RbKUS4 [Cmcm] by r2SCAN shifted to the HSE06 gap + spin-orbit coupling -> a-axis refractive index at 589 nm 2.60, refractive index for 589 nm light polarised parallel to the b-axis 2.83, index of refraction along c at a wavelength of 589 nm 2.57
ScHfC [Pmmn] by r2SCAN meta-GGA -> elastic tensor component C44 88.4 GPa, elastic tensor component C55 34.5 GPa, elastic tensor component C66 113 GPa